First-principles data

formula, symmetry, functional, result, lab value
simple cubic Bi, -, r2SCAN+rVV10, states at the Fermi level 0.52 per eV per atom, -
HfCrSi, "P4/nmm, tetragonal", r2SCAN meta-GGA, "electrons per atom (filled shells, Hf 5d) 3.2; band centre from the Fermi level (filled shells, Hf 5d) -2.34 eV; electrons per atom (filled shells, Cr 3d) 5.0; band centre from the Fermi level (filled shells, Cr 3d) -2.32 eV; electrons per atom (filled shells, Si 3p) 3.1; band centre from the Fermi level (filled shells, Si 3p) -3.35 eV", -
SiSe2, "P-4m2, tetragonal", HSE06 hybrid DFT, calculated least direct gap 1.87 eV; calculated band gap with spin-orbit coupling 1.81 eV, SiSe2 (phase not stated): band gap 2.4 eV
Ba3Mg2Cu2P4, "P-3m1, trigonal", r2SCAN shifted to the HSE06 gap, refractive index at long wavelengths 3.00; electronic permittivity 8.99; refractive index at 589 nm 3.84; birefringence at long wavelengths 0.226; birefringence at 589 nm 0.604; onset of direct absorption at 1 per μm 1.65 eV, -
TlMoH2Br8, P-1, r2SCAN+U+rVV10, mean Bader basin volume (Tl) 25.7 Å³; mean Bader basin volume (Mo) 13.8 Å³; mean Bader basin volume (H) 5.0 Å³; mean Bader basin volume (Br) 35.9 Å³, -
Na3Fe2Se4, "Pnma, orthorhombic", r2SCAN meta-GGA, net moment 0.00 μB/atom, -
CsH2PO3, "P21/c, monoclinic", HSE06 hybrid DFT, calculated least direct gap 7.90 eV; calculated band gap with spin-orbit coupling 7.89 eV, -
Tc3Pt, "P63/mmc, hexagonal", r2SCAN meta-GGA, colour CIELAB (L*) 84; colour CIELAB (a*) 0.00; colour CIELAB (b*) -4; colour CIELAB (C*) 4, -